Computed values

1. sinoite (Si₂N₂O), uniaxial strain ε = -2.4% along [100]: GLLB-SC electron effective mass m* 0.48 m_0
2. PbGeCS (P3m1): PBE+D3 wavenumber of the lowest-lying optical phonon at the Brillouin zone centre (negative if imaginary) 31.08 cm^-1
3. cubic perovskite RbGeBr₃: r2SCAN electron effective mass m* 0.10 m_0
4. PbSi₅C₃Ge₃ (P3m1, trigonal), +2.25% [11̄00] uniaxial strain, lateral dimensions fixed: PBE DOS within ~0.4 eV of EF 0.099 states/eV per atom